Within vdW-DF3-opt1, Zr$_{2}$ZnN (space group Cmcm) is found to have a formation energy from the elements of -1.20 eV per atom.